adsorbed Nb monomer at a type-B step (triangular microfacet) on Rh(111) / r2SCAN+rVV10 (remark: this method missed its lab check on barriers; the adatom is metastable, as it's lower once it enters or rearranges the surface; the slab's magnetism may be an artefact) / hopping barrier on the upper terrace: 0.400 eV / hopping barrier along the step's foot: 0.424 eV / barrier for descending the step by a hop, from its upper edge: 0.645 eV / Ehrlich-Schwoebel barrier by a hop (descent saddle less terrace saddle): 0.911 eV / barrier for descending the step by exchange, from its upper edge: 0.023 eV / Ehrlich-Schwoebel barrier by exchange (descent saddle less terrace saddle): 0.289 eV
isolated Pt adatom at the A-type step (square microfacet) of Au(111) / r2SCAN+rVV10 (remark: this method missed its lab check on barriers) / hopping barrier on the upper terrace: 0.195 eV / hopping barrier along the step's foot: 0.774 eV / barrier for descending the step by a hop, from its upper edge: 0.703 eV / Ehrlich-Schwoebel barrier by a hop (descent saddle less terrace saddle): 0.364 eV / barrier for descending the step by exchange, from its upper edge: 0.019 eV / Ehrlich-Schwoebel barrier by exchange (descent saddle less terrace saddle): -0.319 eV
single Mg adatom at a close-packed step of Cu(100) / PBEsol (remark: the same calculation in r2SCAN+rVV10 missed its lab check on barriers) / hopping barrier on the upper terrace: 0.302 eV / hopping barrier along the step's foot: 0.199 eV / barrier for descending the step by a hop, from its upper edge: 0.553 eV / Ehrlich-Schwoebel barrier by a hop (descent saddle less terrace saddle): 0.382 eV / barrier for descending the step by exchange, from its upper edge: 0.651 eV / Ehrlich-Schwoebel barrier by exchange (descent saddle less terrace saddle): 0.479 eV
a single Mg adatom at a B step (with a triangular microfacet) of Ag(111) / PBEsol (remark: the same calculation in r2SCAN+rVV10 missed its lab check on barriers) / hopping barrier on the upper terrace: 0.039 eV / hopping barrier along the step's foot: 0.212 eV / barrier for descending the step by a hop, from its upper edge: 0.345 eV / Ehrlich-Schwoebel barrier by a hop (descent saddle less terrace saddle): 0.319 eV / barrier for descending the step by exchange, from its upper edge: 0.156 eV / Ehrlich-Schwoebel barrier by exchange (descent saddle less terrace saddle): 0.129 eV
isolated Ta adatom at the A-type step (square microfacet) of Pd(111) / PBEsol (remark: the same calculation in r2SCAN+rVV10 missed its lab check on barriers; the adatom is metastable, as it's lower once it enters or rearranges the surface) / hopping barrier on the upper terrace: 0.121 eV / hopping barrier along the step's foot: 0.870 eV / barrier for descending the step by a hop, from its upper edge: 1.747 eV / Ehrlich-Schwoebel barrier by a hop (descent saddle less terrace saddle): 1.626 eV / barrier for descending the step by exchange, from its upper edge: 0.290 eV / Ehrlich-Schwoebel barrier by exchange (descent saddle less terrace saddle): 0.169 eV
isolated Al adatom at the A-type step (square microfacet) of Re(0001) / RPBE (remark: the same calculation in r2SCAN+rVV10 missed its lab check on barriers) / hopping barrier on the upper terrace: 0.122 eV / hopping barrier along the step's foot: 0.584 eV / barrier for descending the step by a hop, from its upper edge: 0.308 eV / Ehrlich-Schwoebel barrier by a hop (descent saddle less terrace saddle): 0.224 eV / barrier for descending the step by exchange, from its upper edge: 0.457 eV / Ehrlich-Schwoebel barrier by exchange (descent saddle less terrace saddle): 0.373 eV
a single Bi adatom at an A step (with a square microfacet) of Os(0001) / PBEsol (remark: the same calculation in r2SCAN+rVV10 missed its lab check on barriers) / hopping barrier on the upper terrace: 0.161 eV / hopping barrier along the step's foot: 0.575 eV / barrier for descending the step by a hop, from its upper edge: 0.178 eV / Ehrlich-Schwoebel barrier by a hop (descent saddle less terrace saddle): -0.015 eV
single Co adatom at a close-packed step of Nb(110) / r2SCAN+rVV10 (remark: this method missed its lab check on barriers; functionals disagree on its spin; the slab's magnetism may be an artefact) / hopping barrier on the upper terrace: 0.328 eV / hopping barrier along the step's foot: 0.366 eV / barrier for descending the step by a hop, from its upper edge: 1.026 eV / Ehrlich-Schwoebel barrier by a hop (descent saddle less terrace saddle): 0.800 eV / barrier for descending the step by exchange, from its upper edge: 0.396 eV / Ehrlich-Schwoebel barrier by exchange (descent saddle less terrace saddle): 0.170 eV